bare amorphous InGaZnO4, surface Ga atom (bonded to 4 O, and to Cl of the adsorbate; 2.1 Å below the adsorbate-free surface's top heavy atom) beside intact adsorbed TiCl4, coverage 0.86 per nm² by r²SCAN ΔSCF on r²SCAN+rVV10 geometries (remark: its lab check passed, but had no case like this; one small patch, and a learned potential made the glass; its calibration, in a metal, may not carry over) → binding energy Eb of the gallium 2p3/2 level with respect to the vacuum level of the surface without adsorbates (calibrated to one measured line) 1123.59 eV